compound & space group & case & theory & remark & result \\
\hline
LaAgZn$_2$Al & Imm2, No. 44 & - & DFT-PBEsol & without LO-TO splitting & highest-frequency Γ mode without LO–TO splitting 255 1/cm \\
ScGaN$_2$ & P3m1, No. 156 & -3% uniaxial deformation along [1$\bar{1}$00] & DFT-r2SCAN & without LO-TO splitting & highest-frequency Γ mode without LO–TO splitting 644 1/cm \\
PtIr$_2$Cu & P4/mmm, No. 123 & - & HSEsol & doubtful & density of electronic states g(E) within roughly 0.2 eV on either side of the Fermi level 0.660 states/eV per atom; average Fermi velocity 5.409 10⁵ m/s \\
Ti6Rh2MnCo3 & I4mm & - & DFT-PBEsol & - & D$_{calc}$ 7.575 g/cm3; avg. NN distance r$_{NN}$ 2.549 angstrom; lattice constant a 4.203 angstrom; length of lattice vector c 17.98 angstrom; avg. distance from Co to its 8 NNs 2.549 angstrom; avg. distance from Mn to its 8 NNs 2.545 angstrom \\
TiNbZn2 & P4/mmm & +2% uniaxial strain along [100], other dimensions held & SCAN & - & density of electronic states g(E) within roughly 0.2 eV on either side of the Fermi level 0.615 states/eV per atom; average Fermi velocity 4.211 10⁵ m/s \\
HfSc$_3$In$_4$ & I4/mmm, No. 139 & - & DFT-r2SCAN & - & lowest optical phonon frequency at Γ (imaginary shown as negative) 58.97 1/cm \\
BaAuIn$_5$ & P4/mmm, No. 123 & - & AM05 & - & cell volume per atom 26.6 A^3/atom \\
Ta$_2$PtGa$_3$ & R$\bar{3}$m, No. 166 & - & RPA@r²SCAN & - & heat of formation -0.41 eV atom⁻¹ \\
Ag$_5$BrI$_4$ & I4/mmm, No. 139 & biaxially strained by -1% in the (110) plane & DFT-HSE06 & - & theoretical E$_g$ (direct) 3.202 eV \\
Ca3Sb2 & P-3m1 & - & DFT-PBEsol & - & cell volume per atom 31.8 A^3/atom \\
BaLaGa$_2$O$_6$ & Fm$\bar{3}$m, No. 225 & - & SevenNet-l3i5 (machine-learned potential) & without LO-TO splitting & highest-frequency Γ mode without LO–TO splitting 680 1/cm \\
Hf$_2$SnS$_4$Se$_2$ & P$\bar{3}$m1, No. 164 & strained +5.4% in shear between [0001] and [1$\bar{1}$00] & MACE-MPA-0+D3(BJ) (machine-learned potential) & - & strain energy 1.337 meV atom⁻¹; shear stress 0.311 GPa \\
RbK2AgO2 & I4/mmm, #139 & - & DFT-PBEsol & - & n$_∞$ (orientational average) 1.872 \\
RuRhNiAl$_3$ & P4mm, No. 99 & - & DFT-PBEsol & - & heat of formation -0.82 eV atom⁻¹ \\
Cs2KRhH6 & Fm-3m & - & LMBJ & - & theoretical band gap 3.68 eV \\
FrRbAg2Te2 & P-3m1 & - & PET-MAD-S 1.6+D3(BJ) (machine-learned potential) & - & bulk elastic modulus 25 GPa \\